First-principles data

molybdenum in Im-3m, unsupported 1.34-nm-thick nanosheet with (110) faces, made, 6 atomic layers
functional: RPBE on rescaled r²SCAN geometries
remark: this method missed its lab check on elements' work functions
work function Φ: 4.40 eV

Al(CH3)* on Ru(10-11), 0.93 nm² cell
functional: rev-vdW-DF2
work function for an areal density of 9.7 adsorbates per nm²: 4.75 eV
mean Bader partial charge summed over each adsorbate, at 9.7 adsorbates per square nanometer: 1.12 e
work function for an areal density of 10.8 adsorbates per nm²: 4.80 eV
mean Bader partial charge summed over each adsorbate, at 10.8 adsorbates per square nanometer: 1.14 e